First-principles data

We ran DFT (r2SCAN) on Lu2BiAsO8 (C2) (-2.4% biaxial strain in the (001) plane) and found that its lowest optical phonon at the zone centre (negative if imaginary) is 91.95 cm⁻¹, its mean electronic relative permittivity is 4.591 and its long-wavelength refractive index (mean over directions) is 2.143.